DFT results

We ran SevenNet-0 (machine-learned potential) on N1 Sr3 Zn1 in Pm-3m and found that its shear modulus (VRH average) is 20.30 GPa, its Hill Young's modulus EH is 51.60 GPa, its second-order elastic constant C11 is 66.95 GPa, its second-order elastic constant C12 is 22.79 GPa, its second-order elastic constant C44 is 19.20 GPa and its Poisson's ratio (Hill) is 0.271.
When Ba3 La4 S9 in R3 is calculated with SevenNet-l3i5 (machine-learned potential), the shear modulus (VRH average) is 15.07 GPa, the Hill Young's modulus EH is 40.77 GPa, the second-order elastic constant C11 is 64.49 GPa, the second-order elastic constant C12 is 42.27 GPa, the second-order elastic constant C13 is 30.57 GPa and the second-order elastic constant C33 is 79.26 GPa.
When As2 Ba1 Li1 Sc1 in I-4m2 is calculated with MACE-MPA-0 (machine-learned potential), the shear modulus (VRH average) is 18.24 GPa, the Hill Young's modulus EH is 47.85 GPa, the second-order elastic constant C11 is 85.47 GPa, the second-order elastic constant C12 is 22.48 GPa, the second-order elastic constant C13 is 28.76 GPa and the second-order elastic constant C33 is 55.60 GPa.
We ran PET-OMat-S (machine-learned potential) on Br5 In2 K3 in I4/mmm and found that its shear modulus (VRH average) is 7.01 GPa, its Hill Young's modulus EH is 18.19 GPa, its second-order elastic constant C11 is 23.87 GPa, its second-order elastic constant C12 is 15.08 GPa, its second-order elastic constant C13 is 5.96 GPa and its second-order elastic constant C33 is 33.30 GPa.
We ran PET-OMAD-S (machine-learned potential) on Cs1 Na1 S1 in R-3m and found that its shear modulus (VRH average) is 6.80 GPa, its Hill Young's modulus EH is 17.31 GPa, its second-order elastic constant C11 is 26.24 GPa, its second-order elastic constant C12 is 9.47 GPa, its second-order elastic constant C13 is 11.03 GPa and its second-order elastic constant C33 is 11.40 GPa.
We ran r²SCAN on B2 Ba2 Ca1 O2 Se4 in P-1 and found that its shear modulus (VRH average) is 18.54 GPa, its Hill Young's modulus EH is 47.01 GPa, its Poisson's ratio (Hill) is 0.268, its polycrystalline longitudinal sound velocity is 3.663 km/s and its transverse sound velocity vt of the polycrystalline aggregate is 2.063 km/s.
When Cs1 Li2 Sb1 in Amm2 is calculated with SevenNet-0 (machine-learned potential), the shear modulus (VRH average) is 7.86 GPa, the Hill Young's modulus EH is 20.36 GPa, the Poisson's ratio (Hill) is 0.295, the polycrystalline longitudinal sound velocity is 2.783 km/s, the transverse sound velocity vt of the polycrystalline aggregate is 1.500 km/s and the Debye temperature from elastic constants is 157.2 K.
We ran LDA on In3P2As in Pmn21 and found that its shear modulus (VRH average) is 32.51 GPa, its Hill Young's modulus EH is 84.12 GPa, its Poisson's ratio (Hill) is 0.294, its Vickers hardness (empirical model) is 4.909 GPa and its polycrystalline longitudinal sound velocity is 4.613 km/s.